Computed values

* hydrogen interstitial (H_i) in a-In-Ga-Zn-O with In:Ga:Zn = 2:2:1, 168-atom sample no. 3: DD-PBE0 + transition-state theory with r2SCAN prefactors (remark: a learned potential made the glass; the activation energy is too high, to judge by measurements) base-10 logarithm of the defect diffusivity in cm²/s at 300 °C, Fermi energy at the conduction band edge, with trapping at charge -1 -12.7, base-10 logarithm of the defect diffusivity in cm²/s at 400 °C, Fermi energy at the conduction band edge, with trapping at charge -1 -11.1